{"formula": "organosilicate glass (SiCOH) with CH3/Si = 2/3 (Si27C18O45H54 model)", "case": "one NO molecule, site of lowest insertion energy in one supercell, nearest atom of the unperturbed glass 3.09 Å from its center, tightest contact O–H 2.63 Å", "xc": "r2SCAN on r2SCAN+rVV10 geometries", "remark": "not checked against measurements; the glass is a bond-switching model; the search can miss sites where the gas takes an electron or reacts", "solution energy (from the free gas, negative if bound) [eV]": -0.13}
{"formula": "gaseous SeI", "xc": "ωB97M-V//PBE0-D3(BJ)", "remark": "spin-orbit coupling is treated only roughly", "ground-state spin multiplicity": 2}
{"formula": "indium(III) phosphide", "sg": "F-43m, #216", "case": "Cd solute atom at an In lattice site, coherent TB on (111),, rotation twin, charge state -1, relative to the same bulk site on the lower-energy side of the polar boundary", "xc": "r2SCAN (VASP)", "remark": "not checked against measurements; uncertain by about 0.005 eV from the potential step across the fault", "site energy (1.3 Å from the fault's middle towards the anion face, in hexagonal stacking) [eV]": 0.004, "site energy (2.1 Å from the fault's middle towards the cation face, in cubic stacking) [eV]": 0.021, "site energy (4.7 Å from the fault's middle towards the anion face, in cubic stacking) [eV]": 0.000, "site energy (5.6 Å from the fault's middle towards the cation face, in cubic stacking) [eV]": 0.016}
{"formula": "non-crystalline Ta2O5", "case": "reaction Ta-O + H2O → Ta-OH + H-O of one molecule with one Ta-O bond, averaged over 3 representative bonds", "xc": "rev-vdW-DF2 on r2SCAN+rVV10 geometries", "remark": "barely checked against measurements; a learned potential made the glass; probably about 0.2 eV too low, to judge by coupled cluster on molecules; the search is unsure in glasses with a metal; at some sites the attacked bond doesn't fully break; at some sites a higher saddle may lie on the way", "transition-state energy (relative to the free gas and the empty glass) [eV]": 1.16}